Calculated properties

Task: estimate the optB86b-vdW result for Ta2AlC in P63/mmc (at 15 GPa).
Answer: density of states within about 0.2 eV of the Fermi energy 0.307 states/eV per atom